Crystal & Symmetry & Functional & Shear modulus [GPa] & Young's modulus [GPa] \\
\hline
MgLi2H4 & Pbam & r²SCAN & 32 & 74 \\
Ni3Sc4Si & Pmm2 & r²SCAN & 29 & 79 \\
NiCrAs2 & P-3m1 & r²SCAN & 58 & 148 \\
Li2VF5 & C2/c & r²SCAN+U & 30 & 77 \\
In2Sc4O9 & P-3 & r²SCAN & 75 & 197 \\
MgLiH3 & R3c & r²SCAN+rVV10 & 36 & 84 \\
Th2AsON & P3m1 & r²SCAN & 74 & 188 \\
In2Cu2Sr & C2/m & r²SCAN & 23 & 60 \\